- monoclinic C8H6Cl2CuN2 [#12]: r2SCAN+rVV10 shear modulus 9.2 GPa, Young modulus 24.3 GPa, negative ratio of transverse to axial strain 0.32, density 2.16 g cm⁻³, modulus of hydrostatic compression 17.4 GPa, universal anisotropy 9.6